First-principles data

4H-SiC [P63mc], interstitial Cl, 4H polytype, charge +1 | HSE06 | on-site IFC of Cl (softest axis): 5.8 eV/Å² | intermediate principal value of the onsite force-constant tensor Φii of the chlorine atom: 19.5 eV/Å² | on-site force constant of Cl along the stiffest direction: 53.4 eV/Å²
gallium mononitride, Cl in an interstitial position (Cl_i), charge +1 | HSE06 (remark: rough, as a distortion around the defect is nearly unstable) | on-site IFC of Cl (softest axis): 4.0 eV/Å² | intermediate principal value of the onsite force-constant tensor Φii of the chlorine atom: 16.7 eV/Å² | on-site force constant of Cl along the stiffest direction: 39.7 eV/Å²